Calculated properties

r²SCAN run on CuNi2Hf (Pmmn) finished: Hf 5d PDOS per atom integrated over occupied states = 3.3, EF-referenced center of mass of the occupied Hf 5d partial DOS = -2.91 eV, Ni 3d PDOS per atom integrated over occupied states = 8.9, EF-referenced center of mass of the occupied Ni 3d partial DOS = -1.96 eV, Cu 3d PDOS per atom integrated over occupied states = 9.7, EF-referenced center of mass of the occupied Cu 3d partial DOS = -3.48 eV
r²SCAN run on ZrCuGa (P63/mmc) finished: Zr 4d PDOS per atom integrated over occupied states = 3.3, EF-referenced center of mass of the occupied Zr 4d partial DOS = -2.60 eV, Cu 3d PDOS per atom integrated over occupied states = 9.6, EF-referenced center of mass of the occupied Cu 3d partial DOS = -3.84 eV, Ga 4s PDOS per atom integrated over occupied states = 1.1, EF-referenced center of mass of the occupied Ga 4s partial DOS = -6.97 eV
r²SCAN run on TaSc3N4 (Cmmm) finished: Sc 3d PDOS per atom integrated over occupied states = 1.5, EF-referenced center of mass of the occupied Sc 3d partial DOS = -4.25 eV, Ta 5d PDOS per atom integrated over occupied states = 3.0, EF-referenced center of mass of the occupied Ta 5d partial DOS = -4.76 eV, N 2p PDOS per atom integrated over occupied states = 4.2, EF-referenced center of mass of the occupied N 2p partial DOS = -4.90 eV
r²SCAN run on ScSmSi (I4/mmm) finished: Sm 5d PDOS per atom integrated over occupied states = 2.2, EF-referenced center of mass of the occupied Sm 5d partial DOS = -1.67 eV, Sc 3d PDOS per atom integrated over occupied states = 1.8, EF-referenced center of mass of the occupied Sc 3d partial DOS = -1.53 eV, Si 3p PDOS per atom integrated over occupied states = 3.3, EF-referenced center of mass of the occupied Si 3p partial DOS = -2.08 eV
r²SCAN run on Au3KCs3 (C2/m) finished: Cs 5p PDOS per atom integrated over occupied states = 6.0, EF-referenced center of mass of the occupied Cs 5p partial DOS = -10.60 eV, K 3p PDOS per atom integrated over occupied states = 6.0, EF-referenced center of mass of the occupied K 3p partial DOS = -15.96 eV, Au 5d PDOS per atom integrated over occupied states = 9.9, EF-referenced center of mass of the occupied Au 5d partial DOS = -3.99 eV
r²SCAN run on IrYSbO (P4/nmm) finished: Y 4d PDOS per atom integrated over occupied states = 1.4, EF-referenced center of mass of the occupied Y 4d partial DOS = -5.25 eV, Ir 5d PDOS per atom integrated over occupied states = 8.2, EF-referenced center of mass of the occupied Ir 5d partial DOS = -3.42 eV, Sb 5s PDOS per atom integrated over occupied states = 1.6, EF-referenced center of mass of the occupied Sb 5s partial DOS = -10.75 eV
r²SCAN+rVV10 run on CsNaCuAs (P21/m) finished: Cs 5p PDOS per atom integrated over occupied states = 6.0, centroid of the occupied Cs 5p PDOS (E_VBM = 0) = -9.78 eV, Cu 3d PDOS per atom integrated over occupied states = 9.8, centroid of the occupied Cu 3d PDOS (E_VBM = 0) = -2.25 eV, As 4s PDOS per atom integrated over occupied states = 1.7, centroid of the occupied As 4s PDOS (E_VBM = 0) = -10.16 eV
r²SCAN run on AmCuSe2 (P3m1) finished: Cu 3d PDOS per atom integrated over occupied states = 9.7, EF-referenced center of mass of the occupied Cu 3d partial DOS = -2.16 eV, Am 6d PDOS per atom integrated over occupied states = 2.0, Am 5f PDOS per atom integrated over occupied states = 6.5, EF-referenced center of mass of the occupied Am 5f partial DOS = -0.67 eV, Se 4p PDOS per atom integrated over occupied states = 4.5
r²SCAN run on Ga2MgSr (Pnma) finished: Ga 4s PDOS per atom integrated over occupied states = 1.3, EF-referenced center of mass of the occupied Ga 4s partial DOS = -6.19 eV, Ga 4p PDOS per atom integrated over occupied states = 2.9, EF-referenced center of mass of the occupied Ga 4p partial DOS = -1.97 eV
r²SCAN run on NbAs (P63/mmc) finished: Nb 4d PDOS per atom integrated over occupied states = 4.4, EF-referenced center of mass of the occupied Nb 4d partial DOS = -2.59 eV, As 4s PDOS per atom integrated over occupied states = 1.5, EF-referenced center of mass of the occupied As 4s partial DOS = -11.66 eV, As 4p PDOS per atom integrated over occupied states = 3.5, EF-referenced center of mass of the occupied As 4p partial DOS = -3.87 eV
r²SCAN+rVV10 run on Rb3LaP2S8 (P21) finished: S 3p PDOS per atom integrated over occupied states = 4.7, centroid of the occupied S 3p PDOS (E_VBM = 0) = -2.21 eV
r²SCAN run on PtRhLa4 (P21/m) finished: Pt 5d PDOS per atom integrated over occupied states = 8.8, EF-referenced center of mass of the occupied Pt 5d partial DOS = -3.62 eV
r²SCAN run on AuSc3Si3 (C2/m) finished: Sc 3d PDOS per atom integrated over occupied states = 1.9, EF-referenced center of mass of the occupied Sc 3d partial DOS = -2.06 eV, Au 5d PDOS per atom integrated over occupied states = 9.5, EF-referenced center of mass of the occupied Au 5d partial DOS = -6.24 eV, Si 3p PDOS per atom integrated over occupied states = 3.2, EF-referenced center of mass of the occupied Si 3p partial DOS = -3.55 eV
r²SCAN run on URbO3F (P21/m) finished: O 2p PDOS per atom integrated over occupied states = 4.5, centroid of the occupied O 2p PDOS (E_VBM = 0) = -2.20 eV, F 2p PDOS per atom integrated over occupied states = 5.5, centroid of the occupied F 2p PDOS (E_VBM = 0) = -3.28 eV
r²SCAN+rVV10 run on C14H10Br3N5O4 (P-1) finished: N 2p PDOS per atom integrated over occupied states = 3.5, centroid of the occupied N 2p PDOS (E_VBM = 0) = -6.48 eV, Br 4p PDOS per atom integrated over occupied states = 5.0, centroid of the occupied Br 4p PDOS (E_VBM = 0) = -2.94 eV
r²SCAN run on CuPt4Sr2Ge3 (P-4m2) finished: Ge 4p PDOS per atom integrated over occupied states = 3.0, EF-referenced center of mass of the occupied Ge 4p partial DOS = -3.76 eV
r²SCAN run on RhNiFeTa (Pmmm) finished: Rh 4d PDOS per atom integrated over occupied states = 8.3, EF-referenced center of mass of the occupied Rh 4d partial DOS = -3.58 eV
r²SCAN run on RuMo2Si (Immm) finished: Mo 4d PDOS per atom integrated over occupied states = 5.3, EF-referenced center of mass of the occupied Mo 4d partial DOS = -3.23 eV, Ru 4d PDOS per atom integrated over occupied states = 7.4, EF-referenced center of mass of the occupied Ru 4d partial DOS = -3.26 eV, Si 3p PDOS per atom integrated over occupied states = 2.7, EF-referenced center of mass of the occupied Si 3p partial DOS = -4.67 eV
r²SCAN run on SnNa3RbO4 (I41/a) finished: O 2p PDOS per atom integrated over occupied states = 5.2, centroid of the occupied O 2p PDOS (E_VBM = 0) = -0.79 eV
r²SCAN run on Zn2HfF8 (C2/m) finished: Zn 3d PDOS per atom integrated over occupied states = 10, centroid of the occupied Zn 3d PDOS (E_VBM = 0) = -2.73 eV, Hf 5d PDOS per atom integrated over occupied states = 1.4, centroid of the occupied Hf 5d PDOS (E_VBM = 0) = -3.66 eV, F 2p PDOS per atom integrated over occupied states = 5.7, centroid of the occupied F 2p PDOS (E_VBM = 0) = -2.52 eV
r²SCAN+rVV10 run on C16H14BrCuN2O (P-1) finished: C 2p PDOS per atom integrated over occupied states = 2.7, centroid of the occupied C 2p PDOS (E_VBM = 0) = -5.99 eV, O 2p PDOS per atom integrated over occupied states = 4.6, centroid of the occupied O 2p PDOS (E_VBM = 0) = -5.05 eV, Br 4p PDOS per atom integrated over occupied states = 5.6, centroid of the occupied Br 4p PDOS (E_VBM = 0) = -3.13 eV
r²SCAN run on SrFePu2N4 (Cmcm) finished: N 2p PDOS per atom integrated over occupied states = 4.0, EF-referenced center of mass of the occupied N 2p partial DOS = -3.25 eV
r²SCAN+rVV10 run on C14H24N2O16S2 (P-1) finished: C 2p PDOS per atom integrated over occupied states = 2.7, centroid of the occupied C 2p PDOS (E_VBM = 0) = -5.03 eV, H 1s PDOS per atom integrated over occupied states = 0.5, centroid of the occupied H 1s PDOS (E_VBM = 0) = -7.14 eV, O 2p PDOS per atom integrated over occupied states = 4.8, centroid of the occupied O 2p PDOS (E_VBM = 0) = -3.97 eV
r²SCAN run on AuPd2Fe (P4/mmm) finished: Fe 3d PDOS per atom integrated over occupied states = 6.4, EF-referenced center of mass of the occupied Fe 3d partial DOS = -3.94 eV, Pd 4d PDOS per atom integrated over occupied states = 9.4, EF-referenced center of mass of the occupied Pd 4d partial DOS = -2.84 eV, Au 5d PDOS per atom integrated over occupied states = 9.7, EF-referenced center of mass of the occupied Au 5d partial DOS = -4.74 eV